With LAK on r2SCAN geometries, we obtain for an O atom (bonded to 1 In and 2 Ga at 1.88 to 2.21 Å) in amorphous InGaZnO4 (defect-free, melt-quenched sample 2) (remark: such values missed their lab check; a learned potential made the glass) a NQCC C_Q for ¹⁷O of 3.12 MHz.